PBEsol gives AuYO$_2$ (P6$_3$/mmc, No. 194) (ε_[11$\bar{2}$0] = +1.5%, uniaxial) a volume of 16.3 Å³ per atom. r²SCAN gives Co$_2$Ti$_5$Ta (P$\bar{4}$m2, No. 115) a density of states within about 0.2 eV of the Fermi level of 1.306 states/eV per atom. r²SCAN gives RbInP (C2/m) a volume of 29.2 Å³ per atom. DSH gives Cu$_3$LiNa$_2$C$_6$ (R32, No. 155) (lattice parameters set to Na$_2$LiAu$_3$C$_6$ values) a calculated smallest direct gap of 4.822 eV and a median energy of the optical transitions of 8.665 eV.